TiW3Fe4 in #229 by DFT-r2SCAN → ρ_calc 12.58 g/cm3, ΔE vs. competing phases 225 meV per atom, cohesive energy 5.76 eV per atom, electronic density of states at the Fermi level N(EF) 1.09 per eV per atom
SbBr3Cl4 in #12 by optB86b-vdW → formation enthalpy -0.53 eV per atom
Ba2RhNbO6 in Fm-3m by DD-r2SCANH with spin-orbit coupling → calculated bandgap 2.85 eV
CuB2O4 in #55 by r2SCAN+U+rVV10 → ρ_calc 3.49 g/cm3, ΔE vs. competing phases 152 meV per atom; vs experiment: CuB2O4 (I-42d): density = 3.859 g/cm³ (298 K)
Mn3SiBi2 in #2 by r2SCAN+rVV10 → mean atomic volume 20.1 Å³ per atom
Fe3CoAl4 in #65 by DFT-r2SCAN → ρ_calc 5.67 g/cm3, ΔE vs. competing phases 41 meV per atom, cohesive energy 4.41 eV per atom, electronic density of states at the Fermi level N(EF) 0.21 per eV per atom
CaAgBi in #62 by PBEsol with spin-orbit coupling → signed inversion gap at the PBEsol level (positive if normal, negative if inverted) -0.60 eV
NaSrAs(001) surface in #129 by DFT-r2SCAN → E_surf 0.57 J/m^2
Co5AlSi2 in Immm, double counting: fixed, bands: pbesol, kelvin: 600 by PBEsol+DMFT at 600 K with a fixed double counting → magnetic-ion share of the DMFT DOS at the gap edge where that share is smaller (0 if gapless or if a wide band sets the gap) 0.00 %
Fe2Ru3Al in Cmmm by DFT-r2SCAN → formation enthalpy -0.24 eV per atom
Co2Rh4Be3Al2 in #139, temperature: 1600 by PET-OMat, by classical dynamics at 300 K → αL(300 K) from MD with a universal MLIP 11.7 10⁻⁶/K
KRuO3 in #148 by DFT-r2SCAN → mean atomic volume 14.6 Å³ per atom
Ti3MoAl2 in #164 by DFT-r2SCAN → ρ_calc 5.10 g/cm3, cohesive energy 4.90 eV per atom, electronic density of states at the Fermi level N(EF) 0.344 per eV per atom
MoPt3P5 in #29 by r2SCAN+rVV10 → formation enthalpy -0.61 eV per atom
Sn2RuSe6 in #12, NM calculation by r2SCAN+rVV10 → formation enthalpy -0.35 eV per atom
Tb2Ru2O7 in Fd-3m by DFT-r2SCAN (remark: 4f moments left out; the magnetic order is undecided) → max. atomic moment 1.18 μB, saturation magnetization 0.00 T
Ca2La7Ni3N9(010) surface in #12 by DFT-r2SCAN → work function φ 2.37 eV
YRhGaSb3 in #129 by r2SCAN+rVV10 → ρ_calc 7.29 g/cm3, ΔE vs. competing phases 217 meV per atom, cohesive energy 4.16 eV per atom, electronic density of states at the Fermi level N(EF) 0.38 per eV per atom
CuFeO2 in #119 by r2SCAN+U → shear modulus μ 16 GPa, Young's modulus 45 GPa
PdHfO4 in #65 by DFT-r2SCAN → ρ_calc 8.31 g/cm3, ΔE vs. competing phases 71 meV per atom, cohesive energy 5.69 eV per atom
LaVS4 in #14 by r2SCAN+rVV10 → mean atomic volume 23.6 Å³ per atom
CdMoTe2 in #12 by r2SCAN+rVV10 → ρ_calc 6.35 g/cm3, ΔE vs. competing phases 48 meV per atom, cohesive energy 3.42 eV per atom, electronic density of states at the Fermi level N(EF) 0.19 per eV per atom
Co3SnSi in #26 by DFT-r2SCAN → mean atomic volume 13.1 Å³ per atom
GdAlO2 in #14 by DFT-r2SCAN → ρ_calc 7.08 g/cm3, ΔE vs. competing phases 85 meV per atom, cohesive energy 6.34 eV per atom, electronic density of states at the Fermi level N(EF) 0.04 per eV per atom